First-principles data

Zr2Ag, (001) film, about 12 Å thick, with Ti for the outermost Zr by DFT (r2SCAN) → total magnetic moment per atom 0.69 μB per atom
Ge7Si5 (P3m1), B substituting for Si (site 1 of 5), 1 in 15 by DFT-PBEsol (remark: doubtful) → energy of substitution 0.73 eV
trigonal ZnCdMg₂O₄ (No. 156), (11-20) surface plane, 8.3 Å slab by DFT-PBEsol → specific surface energy 1.06 J m⁻²
tetragonal In₆AsSb₅ (No. 115), neutral In-site vacancy (site 1 of 3), 24-atom supercell, referenced to the pure elements by DFT-PBE → energy of formation 2.74 eV
triclinic VBi₂SbO₈ (No. 2) by SevenNet-0 (machine-learned potential) → mean atomic volume 13.4 Å³ per atom
Mn2PAs (Pmc21), (010) surface, 17.7 Å film by DFT-PBEsol → specific surface energy 2.25 J m⁻²
LaAlGe (I41md) by DFT (LDA) (remark: doubtful) → DOS near E_F (about ±0.2 eV) 0.195 states/eV per atom
orthorhombic Al₃Cu₂Ir (No. 65) by DFT-PBEsol → Debye temperature derived from elastic moduli 397.1 K